Simulation summary

α-quartz SiO2(0001) surface with 9.7 geminal silanols/nm², band of the symmetric Hf-Cl stretch of Cl bonded to Hf (one mode per cell) at the reacting site after the step O-H* + HfCl4 → O-HfCl3* + HCl, 1.4 nm² supercell / rev-vdW-DF2 (remark: such values missed their lab check in r2SCAN+rVV10; the product may have lower forms; less sure, as it couples to atoms that were held) / harmonic wavenumber: 351 cm-1
Ru(0001), with a quarter layer of O in hcp hollows (2×2), band of the C-H stretch of CH bonded to two C and Ru (10 modes per cell) at the reacting site after the step RuCp2 → Ru(C5H5)* + C5H5*, 1.0 nm² cell / r²SCAN+rVV10 (remark: such values missed their lab check in r2SCAN+rVV10; the product may have lower forms) / harmonic wavenumber (intensity-weighted mean): 3226 cm-1 / anharmonic wavenumber (Morse estimate): 3100 cm-1 / harmonic wavenumber with D in place of H: 2393 cm-1
a-InGaZnO4 (6.9 OH/nm²), band of the Al-O stretch of O bonded to Al, Ga and In (mixed with the In-O stretch of O bonded to Al, Ga and In; one mode per cell) at the reacting site before the step O-AlMe(OiPr)* + H2O → O-Al(OH)(OiPr)* + CH4 (earlier: AlMe2(OiPr) monomer binds at O-H and loses Me as CH4), 1.2 nm² supercell / rev-vdW-DF2 (remark: such values missed their lab check in r2SCAN+rVV10; one small patch, and a learned potential made the glass) / harmonic wavenumber: 719 cm-1
bare (110)-oriented Mo, band of the C-H stretch of CH bonded to two C and Mo (2 modes per cell) at the reacting site after the step C5H5* → C5H4* + H* (earlier: Cp is adsorbed alone), 1.1 nm² supercell / DFT-PBEsol (remark: such values missed their lab check in r2SCAN+rVV10; the product may have lower forms) / harmonic wavenumber (intensity-weighted mean): 3114 cm-1